Simulation summary

When orthorhombic CrPd5Cu2 [Pbam, #55] is calculated with r2SCAN, the formation energy is -0.1 eV/atom.
We ran r2SCAN on K2LaTa5O15 [P4/mbm] and found that its formation energy is -3.2 eV/atom.
We ran r2SCAN on hexagonal MnNiGe [P6_3/mmc, #194] and found that its elastic constant (C11) is 267 GPa, its elastic constant (C12) is 123 GPa, its elastic constant (C13) is 77.0 GPa, its elastic constant (C33) is 186 GPa and its elastic constant (C44) is 59.1 GPa.
When Ba2Mn2OSe2F2 [I4/mmm] is calculated with r2SCAN, the electron density of states mass is 1.2 m_e, the effective density of conduction states at 300 K is 3.2e+19 per cm³, the distance to the next conduction band of its spin is 0.00 eV, the hole mass is 2.5 m_e, the hole density of states mass is 5.8 m_e and the effective density of valence states at 300 K is 3.5e+20 per cm³.
When orthorhombic Ba4AgCuO6 [Cmcm, #63] is calculated with r2SCAN+U, the volume is 18 Å³/atom.
When KLiCuF6 [C2/m] is calculated with HSE06, the theoretical band gap is 1.1 eV.
When orthorhombic CsTl2Sn2Cl7 [Imm2, #44] is calculated with r2SCAN+rVV10, the field gradient Vzz (Cs) is -4.53 ×10²¹ V/m², the field gradient's asymmetry (Cs) is 0.39, the quadrupole coupling size (Cs) is 0.375 MHz, the highest NQR line (Cs) is 0.079 MHz, the field gradient Vzz (Tl) is 7.09 ×10²¹ V/m² and the field gradient's asymmetry (Tl) is 0.78.
When monoclinic Ba2SrIn2Sb4 [C2/m, #12] is calculated with HSE06, the theoretical band gap with spin-orbit coupling is 0.00 eV.
When Ca3PdIn3Sn2 [P-62m] is calculated with r2SCAN, the quadrupole coupling size (Pd) is 36.1 MHz, the highest NQR line (Pd) is 10.8 MHz, the field gradient Vzz (In) is -9.17 ×10²¹ V/m², the field gradient's asymmetry (In) is 0.13, the quadrupole coupling size (In) is 171 MHz and the highest NQR line (In) is 28.5 MHz.
We ran r2SCAN on ZrSbSe [Immm] and found that its formation energy is -1.1 eV/atom.
When triclinic C14H20AuNS [P-1, #2] is calculated with r2SCAN+rVV10, the electrons per atom (filled shells, N 2p) is 3.0, the band centre from the valence band top (filled shells, N 2p) is -5.67 eV, the electrons per atom (filled shells, H 1s) is 0.7, the band centre from the valence band top (filled shells, H 1s) is -5.60 eV, the electrons per atom (filled shells, Au 5d) is 9.5 and the band centre from the valence band top (filled shells, Au 5d) is -3.22 eV.
We ran r2SCAN on tetragonal Rh5ZnIn4 [P4/mmm, #123] and found that its shear modulus is 72.7 GPa, its Young's modulus is 192 GPa, its Poisson ratio is 0.32, its density is 10.9 g/cm³, its hydrostatic bulk modulus is 177 GPa and its universal anisotropy index is 0.36.
When rhombohedral Pa2Os3Si [R-3m, #166] is calculated with r2SCAN, the electrons per atom (filled shells, Si 3p) is 2.6 and the band centre from the Fermi level (filled shells, Si 3p) is -4.21 eV.
When Na2ReF7 [C2/c] is calculated with r2SCAN, the mean spins with what they induce (Re) is 2 μB.
When Li2Th2As3O [P4/nmm] is calculated with r2SCAN, the states at Fermi level with spin-orbit coupling is 0.14 per eV per atom.
We ran r2SCAN on tetragonal Lu4PuN5 [I4/mmm, #139] and found that its sizes of spin moments (with spin-orbit coupling, Pu) is 3.88 μB.